B2NP (space group P-4m2) | HSE (remark: without LO-TO splitting) | ω_max(Γ) 1015 1/cm
hexagonal InAl3Se4 (space group P6_3mc), on the lattice of InAl3Te4 | rVV10 (remark: without LO-TO splitting) | ω_max(Γ) 390 1/cm